Calculated properties

HSE06+SOC predicts that electrons in SrNiTeO6 in P312 has a highest power factor normalised by the relaxation time at 300 K of 13 ×10¹⁰ W/(m K² s), a highest power factor normalised by the relaxation time at 600 K of 25 ×10¹⁰ W/(m K² s) and a highest power factor normalised by the relaxation time at 900 K of 28 ×10¹⁰ W/(m K² s).

DFT (r2SCAN) predicts that Ag2HgSiS4 in I-42m has an Ag RMS displacement per axis at 0 K of 0.058 angstrom, a Hg RMS displacement per axis at 0 K of 0.048 angstrom, a Si RMS displacement per axis at 0 K of 0.049 angstrom and a S RMS displacement per axis at 0 K of 0.054 angstrom.

r²SCAN+U gives rhombohedral InCrF₆ in R3̄, no. 148 an In RMS displacement per axis at 0 K of 0.035 angstrom, a Cr RMS displacement per axis at 0 K of 0.039 angstrom and a F RMS displacement per axis at 0 K of 0.063 angstrom.

DFT (r2SCAN) predicts that CdZnSeS in P3m1 has a powder d_eff of 15.5 pm/V, a maximum second-order NLO coefficient d for co-polarized fundamental and SH waves of 35.3 pm/V and a Miller's delta of 0.123 pm/V.

r²SCAN+rVV10 gives orthorhombic ZnBeTe₂ in Pmn2₁, no. 31 (300 K) an a-axis phonon thermal conductivity κ_ph of 20 W/mK, a κ_L,b of 17 W/mK and a lattice thermal conductivity along the c axis of 17 W/mK.

HSE06+SOC gives holes in Nb(S2)(P2S6) in Cmce (remark: The holes are so heavy that they may hop rather than move in bands, which the calculation assumes) an absolute Seebeck coefficient S(T = 900 K) at doping level N = 1e+18 cm⁻³ of 711 μV/K, an absolute Seebeck coefficient S(T = 900 K) at doping level N = 1e+19 cm⁻³ of 512 μV/K, an absolute Seebeck coefficient S(T = 900 K) at doping level N = 1e+20 cm⁻³ of 312 μV/K and an absolute Seebeck coefficient S(T = 900 K) at doping level N = 1e+21 cm⁻³ of 89 μV/K.

r²SCAN+U+rVV10 gives hexagonal Rb₃W₂Cl₉ in P6₃/mmc, no. 194 a 298 K rms displacement ⟨u_c²⟩^(1/2) of rubidium atoms of 0.180 angstrom, a u_rms,⊥c(Rb, 298 K) of 0.176 angstrom, a 298 K rms displacement ⟨u_c²⟩^(1/2) of tungsten atoms of 0.139 angstrom, a u_rms,⊥c(W, 298 K) of 0.118 angstrom, a 298 K rms displacement ⟨u_c²⟩^(1/2) of chlorine atoms of 0.166 angstrom and a u_rms,⊥c(Cl, 298 K) of 0.159 angstrom.

r²SCAN+rVV10 predicts that Tl2HgSiSe4 in I-42m has a V/N of 26.8 Å3/atom.